{"compound": "wurtzite AlN doped with 16.7% La on the cation sites", "system": "(0001) film, +1% epitaxial strain, one Al40La8N48 SQS supercell", "method": "GGA-PBEsol", "remark": "the same calculation in r2SCAN+rVV10 missed its lab check", "in-plane optical dielectric constant (perpendicular to c)": 5.65, "out-of-plane optical dielectric constant (parallel to c)": 5.76}